Li2BN2 in I4/mmm; PBE; largest site-resolved magnetic moment: 0.23 Bohr magnetons; magnetisation μ_0M: 0.19 T; magnitude of the spin polarisation of the Fermi-level density of states: 93 %; lowest energy among non-FM spin configurations, referenced to FM: 0.0 meV per magnetic atom
C3 Mo2 Sm2(20-1) surface in C2/m; RPBE; dissociative adsorption barrier of gas-phase N2 (RPBE): 0.97 eV; RPBE activation energy for N2* dissociation: 1.34 eV; E_TS for N2 dissociation in RPBE: 0.97 eV; adsorption energy of intact N2 (RPBE): -0.37 eV; dissociative chemisorption energy of N2 with fragments on neighbouring sites at the RPBE level: -0.82 eV
Hg1 O7 S2 in P21/c; HSE06+D3; calculated electronic band gap: 4.55 eV
Al1 Li1 Te4 Zn2 in Pnma; r2SCAN+rVV10; ρ: 4.84 g cm⁻³; energy relative to competing phases: 53 meV/atom; cohesive energy: 2.97 eV atom⁻¹
MoS2 containing 10^20.3 Nb atoms/cm³, grown at 700 °C and anion richness 1 (0 = anion-poor, 1 = anion-rich); VASP (PBEsol); log10 hole carrier concentration (cm-3): 20.30; acceptor level above the valence band maximum: 0.0980 eV; log10 concentration at the solubility limit (at./cm³): 20.63; chemical potential excess over saturation: -0.178 eV
ZrOSe in P4/nmm; optB86b-vdW; ρ: 6.91 g cm⁻³
isolated zirconium in 2-nm-thick HfO2 atop 1.25-nm-thick SiO2; HSE06 trap levels in a Markov noise model with charge-sheet steps; log10(RTN/µV): 1.95
SnO containing 10^19.6 Li atoms/cm³, grown at 680 °C and anion richness 1 (0 = anion-poor, 1 = anion-rich); our DFT code (r2SCAN); log10 hole carrier concentration (cm-3): 19.62; chemical potential excess over saturation: -0.191 eV